First-principles data

Au6AlSn (C2/m) by r2SCAN → N(EF) with SOC 0.27 per eV per atom